DFT results

We ran r²SCAN on CaHgI2 (#166) (+1.5% biaxial strain parallel to (11-20)) and found that its mean atomic volume is 44.5 Å³/atom.